Formula	Space group	Method	Calculated VBM–CBM gap [eV]
Al₂SnO₅	Cm, no. 8	DFT-HSE06	4.8